| formula | case | functional | remark | result |
|---|---|---|---|---|
| C dangling bond (backed by three Si, a C adatom over a second-layer C) near the interface of nitrided SiO2 on the polar faces of 4H-SiC | 0.5 Å into the amorphous SiO2 from interface 1, the Si face, (0001), of 4H-SiC against nitrided SiO2, total charge +1, reaction: C-H + H in a bond of the channel → bare C + H2 | hybrid DFT (HSE06) | one path at one site in one model; the bonds that change differ from those named; an end point may not be fully relaxed; the path dips below its end; this method missed its lab check | energy of the final state relative to the neutral dangling bond alone, H2 in the gas and a hole at the valence edge of 4H-SiC -2.37 eV |
| F_O in a-In2O3 | O site, first-shell In at 2.09, 2.14, 2.21 and 2.27 Å in the undefected cell | hybrid DFT (HSE06) | a learned potential made the glass; not checked against measurements; one site in one model | energy change on filling the oxygen vacancy from ½F2 (charge 0 before and +1 after, Fermi level at the conduction band edge, negative if favourable) -4.77 eV; energy change on filling the oxygen vacancy from ½F2 (charge +2 before and +1 after, Fermi level at the conduction band edge, negative if favourable) -4.17 eV |
| single Hf atom on freestanding pristine monolayer 1T-PtSe2 | - | r2SCAN+rVV10 | this method missed its lab check | E_bind at the most favourable binding site, free-atom reference, positive when bound 7.87 eV; most favorable site energy measured from bulk hafnium -1.18 eV |
| gas-phase reaction InF2(OH) → InF2 + OH | - | PBE0-D3(BJ) | not checked against measurements | enthalpy of bond dissociation at 298 K 319.4 kJ mol⁻¹; entropy change of the reaction at 298 K and 1 bar 144 J/(mol K) |